First-principles data

CHGNet 0.3.0 (machine-learned potential) predicts that Co2FeAl [Fm-3m] (+0.5% uniaxial strain along [001]) has a V/N of 12 Å3/atom.